First-principles data

Q: What does transition-state theory on rev-vdW-DF2//r2SCAN+rVV10 give for HfCl4 adsorbed on a full inhibitor layer of hexafluoroacetylacetone (enol) (bound by Hhfac + NH2* → C5HO2F6* + NH3; 1.7 per nm²), less one molecule per cell, on a-Si3N4 with 4.3 NH2/nm² and 4.3 NH/nm² (simulation cell cross-section 1.16 nm²) (remark: not checked against measurements; one patch of a glass that a learned potential made; the slab has a lower form; with estimated vibrations)?
A: The activation energy for molecular desorption from the Arrhenius equation at 250 °C is 1.49 eV, the log10 of the molecular desorption rate constant in s⁻¹ at 150 °C is -0.3, the log10 of the molecular desorption rate constant in s⁻¹ at 250 °C is 3.1 and the log10 of the molecular desorption rate constant in s⁻¹ at 350 °C is 5.4.

Task: estimate the transition-state theory on r2SCAN+rVV10 result for MoO2Cl2 adsorbed on a full inhibitor layer of bis(dimethylamino)dimethylsilane (bound by SiMe2(NMe2)2 + H* → SiC4H12N* + C2H7N; 3.1 per nm²) on OH-terminated amorphous Ta2O5 (4.7 OH nm⁻²) (simulation cell cross-section 1.27 nm²) (remark: not checked against measurements; one patch of a glass that a learned potential made; the slab has a lower form; with estimated vibrations).
Answer: activation energy for molecular desorption from the Arrhenius equation at 400 °C 0.90 eV, log10 of the frequency factor for molecular desorption in s⁻¹ at 400 °C 18.1, log10 of the molecular desorption rate constant in s⁻¹ at 250 °C 9.4, log10 of the molecular desorption rate constant in s⁻¹ at 400 °C 11.3 and log10 of the molecular desorption rate constant in s⁻¹ at 550 °C 12.5